Computed values

O_C at the (111) CTB in carbon (space group Fd-3m) (charge state 0) was studied in DFT-r2SCAN, where its magnetic moment of the oxygen atom on the lattice site closest to the fault equals 0.00 Bohr magnetons and its magnetic moment of the oxygen atom at a site remote from the fault plane equals 0.00 Bohr magnetons.